Simulation summary

compound; space group; system; method; remark; surface energy per unit area [J/m²]
H2InPO5(001) surface; P-1; 13.0 Å thick film; DFT-r2SCAN; -; 0.41
TiTaW2(010) surface; Imm2; 9.0 Å thick film; DFT-PBEsol; -; 2.86
Co3Ni2Si5(110) surface; P4/mmm; 5.9 Å thick film; DFT-r2SCAN; -; 0.79
CsRbCaCl4(100) surface; I4mm; 13.3 Å thick film; DFT-PBEsol; -; 0.17
ordered Ga0.5Al0.5As0.5Sb0.5(100) surface; Pmm2; 14.6 Å thick film; WC; doubtful: it includes the strain energy of another functional's geometry; 0.68
calcium copper oxychloride (Ca2CuO2Cl2); I4/mmm; (100) slab, 3.8 Å thick film; DFT-r2SCAN; -; 0.71
molybdenum dinitride (MoN2); P-6m2; (11-20) slab, 11.5 Å thick film; DFT-r2SCAN; -; 3.27
UPS(100) surface; P4/nmm; 3.7 Å thick film; DFT-r2SCAN; doubtful: it includes the strain energy of another functional's geometry; 0.82
PdAu4Ag4; I4/mmm; (001) surface, 6.0 Å film; DFT-HSE06; doubtful: it includes the strain energy of another functional's geometry; 1.00
K2CdSnS4(100) surface; C2; 7.1 Å thick film; DFT (LDA); doubtful: it includes the strain energy of another functional's geometry; 0.34
Sr3Pd2As3(110) surface; Cmcm; 8.1 Å thick film; PET-MAD-S 1.6 (machine-learned potential); -; 0.96
Sc2RuIr; Fm-3m; (110) surface, 9.0 Å film; DFT (LDA); doubtful: it includes the strain energy of another functional's geometry; 2.36